Simulation summary

Formula  Case  Functional  Remark  Arrhenius activation energy of molecular desorption (250 °C) [eV]  Log10 of the rate constant of molecular desorption in s⁻¹ (150 °C)  Log10 of the rate constant of molecular desorption in s⁻¹ (250 °C)  Log10 of the rate constant of molecular desorption in s⁻¹ (350 °C)  Log10 of the rate constant of molecular desorption in s⁻¹ (450 °C)
methyl-functionalized amorphous SiO2 (model of SiOCH) with 2.8 Si-CH3/nm² and 1.4 OH/nm²  SiH3Cl adsorbed, A = 1.45 nm² per cell  transition-state theory on HSE06-D3(BJ)//r²SCAN+rVV10  not checked against measurements; one patch of a glass that a learned potential made; the slab may have a lower form  0.43  10.1  11.1  11.7  12.2